At the isotropic Eliashberg theory in r²SCAN level, La3Pd7Ge4 [C2/m] shows a superconducting critical temperature T_c (isotropic Migdal–Eliashberg, r2SCAN) of 0.9 K.